{"formula": "rhombohedral O3Sc2", "sg": "R-3c", "case": "(0001) face, 7.1-Å-thick slab", "xc": "DFT-LDA", "computed smallest direct gap [eV]": 4.876, "experiment": "bulk O3Sc2 (Ia-3): band gap 6.0 eV (approximate)"}
{"formula": "rhombohedral CCoO3", "sg": "R-3c", "case": "Fe atom occupying a Co lattice site (FeCo), substitution level 1/8", "xc": "DFT (PBE)", "substitution energy [eV]": -0.4}
{"formula": "Lu2Si2O7", "sg": "C2/m", "case": "(110) surface, 15.9 Å film", "xc": "AM05", "ionization potential [eV]": 6.5}
{"formula": "GaB3As4", "sg": "P-43m", "xc": "PBE0@PBE", "computed band gap [eV]": 1.8}
{"formula": "cubic InN", "case": "(110) face, 10.6-Å-thick slab", "xc": "DFT-LDA", "electron affinity [eV]": 5.0, "experiment": "InN (P63mc): electron affinity 5.8 eV"}
{"formula": "rhombohedral C2LiMo", "sg": "R-3m", "case": "(11-20) face, 6.1-Å-thick slab", "xc": "r2SCAN meta-GGA", "surface energy [J/m²]": 1.0}
{"formula": "Sn2Ge2C", "sg": "Cm", "case": "(010) surface, 3.9 Å film", "xc": "r2SCAN meta-GGA", "electron affinity [eV]": 4.0}
{"formula": "monoclinic CdHgI8Mg2", "sg": "Pm", "xc": "revPBE+D3", "energy of mixing from MgHgI4 and MgCdI4 in the P21/m structure [meV/atom]": 0.118}